Within r2SCAN+rVV10, a surface Ru atom (bonded to 9 Ru, and to Ge of the adsorbate; level with the adsorbate-free surface's top heavy atom; one of 3 alike) beside reacted GeCl4 (split into ClGe (on Ru) and 3 × Cl (on Ru)) on clean Ru(0001) (coverage 0.99 per nm²) (remark: other products may be lower) is found to have a shortest Ru–Ru bond of 2.57 angstrom, a d_max(Ru–Ru) of 2.79 angstrom and a Ru–Ge(ads) bond length of 2.43 angstrom.